When a stack of α-In2Se3 (fourfold side down), α-In2Se3 (fourfold side down) and α-In2Se3 (fourfold side up) (bottom to top) in AbBcA CbBaC AcBbA stacking (stacking sequence read from the bottom up, capital letters denote anions) is calculated with r2SCAN+rVV10 (remark: not checked against measurements; rough, as the gap is nearly or fully closed), the interlayer binding energy (per interface) is 15.85 meV/Å², the electrostatic potential step (vacuum above minus below) is -1077.4 mV and the out-of-plane 2D polarization (positive upward) is -9.540 pC/m.
When the gas-phase reaction SiH3(OH) → SiH3 + OH is calculated with PBE0-D3(BJ) (remark: not checked against measurements), the bond dissociation enthalpy at 298 K is 490.3 kJ/mol and the reaction entropy at 298 K and 1 bar is 143 J/(mol K).